Co5 Ni5 Y2 (Pmmm); r²SCAN; DOS at E_F: 0.67 per eV per atom
UBe₁₃ (uranium beryllide) (Fm-3c); r²SCAN; DOS at E_F: 0.22 per eV per atom
Nb3WS6 (P6322); r²SCAN; DOS at E_F: 0.18 per eV per atom
Ta2 Te3 (P2₁/m); r²SCAN+rVV10; DOS at E_F: 0.31 per eV per atom
Zr3NbSb (C2/m); r²SCAN; DOS at E_F: 0.97 per eV per atom
Ga6 La1 Mg2 (P6/mmm); r²SCAN; DOS at E_F: 0.36 per eV per atom
B6 Ho2 Re1 (Pbam); r²SCAN; DOS at E_F: 0.19 per eV per atom
B1 La2 Pt6 Sb1 (Cm); r²SCAN; DOS at E_F: 0.40 per eV per atom